Crystal; Space group; Case; Method; Remark; ΔE_sub [eV]
Ge₇S₂Te₅; Cm, no. 8; arsenic on the tellurium site (site 3 of 5), 1 in 15; vdW-DF; doubtful: it includes the strain energy of another functional's geometry; 0.83
SrIrCoSi₂; I-4m2, no. 119; rhodium on the cobalt site, 1 in 5; DFT (LDA); doubtful: it includes the strain energy of another functional's geometry; -0.92
Si₅C₇; Pm, no. 6; aluminum on the silicon site (site 5 of 5), 1 in 20; PET-OMat-S (machine-learned potential); -; 1.02
Sc₂GaAl₂N₅; R3m, no. 160; cadmium on the aluminum site (site 2 of 2), 1 in 8; r²SCAN+rVV10; -; 5.98
As₂Se₃; C2/m, no. 12; manganese on the arsenic site (6-fold site), 1 in 12; SevenNet-l3i5 (machine-learned potential); doubtful: it includes the strain energy of another functional's geometry; -0.75
Co₂AlSi₂; P-3m1, no. 164; molybdenum on the cobalt site, 1 in 12; DFT-r2SCAN; -; 2.60
rocksalt HfN; -; copper on the hafnium site, 1 in 27; DFT-PBEsol; doubtful; 3.92
wurtzite-derived BeSiN₂; -; copper on the silicon site, 1 in 8; DFT-PBEsol; -; 7.71
FePd₇; Fm-3m, no. 225; nickel on the iron site, 1 in 4; MACE-MPA-0 (machine-learned potential); -; 0.47
La₂GeI₂; R-3m, no. 166; arsenic on the germanium site, 1 in 7; HSE06+D3(BJ); doubtful: it includes the strain energy of another functional's geometry; -1.95
CaCo₂P₂; P3₂21, no. 154; rhodium on the cobalt site (site 2 of 2), 1 in 12; DFT-r2SCAN; -; -0.53
TiNbCo₄Al₂; P-4m2, no. 115; zirconium on the titanium site, 1 in 4; r²SCAN+rVV10+SOC; -; 0.52
NbVS₅; P2₁/m, no. 11; tungsten on the vanadium site, 1 in 4; HSE06+D3(BJ); doubtful: the cells may be in different spin or electronic states, so their differences needn't come from the stated change; 0.14
PtIn2; Fm-3m; Cd substituting for Pt, 1 in 8; MACE-MPA-0 (machine-learned potential); -; 1.74
BaCu₂P₂; Cmme, no. 67; arsenic on the phosphorus site (4-fold site), 1 in 12; DFT-PBEsol; doubtful: it relaxed to a cell whose proportions differ from the given one's by over 8%; 0.07
W₇Mo₅; Cmmm, no. 65; vanadium on the tungsten site (site 2 of 3), 1 in 14; DFT-PBEsol; -; -0.43
CaYB₂O₆; R-3, no. 148; aluminum on the boron site, 1 in 8; PET-OMat-S (machine-learned potential); -; 0.05
A15 V₃Au; Pm-3n, no. 223; scandium on the vanadium site, 1 in 24; DFT-PBEsol; -; -0.13
NbMoB2; Amm2; V substituting for Nb, 1 in 7; BEEF-vdW; doubtful: it includes the strain energy of another functional's geometry; 0.10
Rb₄Au₂SbBi; Amm2, no. 38; manganese on the gold site, 1 in 8; DFT-r2SCAN; -; 1.21
RbKPb2I6; R3; Te substituting for I (site 1 of 2), 1 in 18; DFT-r2SCAN; -; 2.09
Ni₂Si; P-62m, no. 189; indium on the silicon site (11-fold site), 1 in 9; BEEF-vdW; doubtful: it includes the strain energy of another functional's geometry; 1.86
Y3Sc3In2N8; P2/m; S substituting for N (next to 1 In, 2 Sc and 3 Y), 1 in 16; DFT-r2SCAN; doubtful; 0.80
NbS; P-3m1; Bi substituting for Nb, 1 in 18; PET-MAD-S 1.6 (machine-learned potential); -; 3.83